We ran r2SCAN on the phosphorus-vacancy pair (P_Ge–V_O) in alpha-quartz GeO2 (defect charge -1, C1 point symmetry) and found that its d_min(P–O) at the defect is 1.478 angstrom and its total spin magnetic moment is 0 μB.